DFT results

We ran r2SCAN+rVV10 on a Cl atom (bonded to Ti of the surface) of reacted SiMeCl3 (split into CH3Cl2Si (on Ti) and Cl (on Ti)) on bare TiN (100) substrate (0.86 nm⁻² coverage) (remark: other products may be lower) and found that its bond length Cl-Ti (to the surface) is 2.36 Å and its height above the adsorbate-free surface's top heavy atom is 2.4 Å.